Simulation summary

| crystal | symmetry | functional | result |
|---|---|---|---|
| intermetallic Ba6Pt | Pnma | r2SCAN | density 4.11 g/cm³; cohesive energy 2.89 eV/atom; states at Fermi level 0.80 per eV per atom |
| InGa2AlO6 (indium gallium aluminum oxide) | Cm | HSE06 | calculated least direct gap 4.18 eV; calculated band gap with spin-orbit coupling 4.08 eV |